DFT results

1. amorphous HfO2 with 6.7 OH per 100 Å² of surface, reaction Ge2H6 → GeH3* + GeH3*, surface cell area 1.19 nm²: HSE06-D3(BJ)//r²SCAN+rVV10 (remark: not checked against measurements; one patch of a glass that a learned potential made) reaction energy (from the separated reactants to the adsorbed products, with the surface annealed) -0.22 eV